Computed values

AgAuSn (R-3m) by PET-MAD-S 1.6 (machine-learned potential) → bulk modulus K 64 GPa
Ba2RuCuN (No. 123) by MACE-MPA-0 (machine-learned potential) → mean atomic volume 26.3 Å³ per atom